* ScFe2Co3 [P6/mmm]: DFT-r2SCAN largest local moment 2.80 μ_B, μ_0M_s 1.39 T, Fermi-level spin polarization magnitude 48 %, ferromagnetic stabilization energy relative to the lowest competing magnetic order 163 meV per magnetic atom
* LuZrCl7 [P-1]: DFT-PBE net magnetization 0.00 μB/atom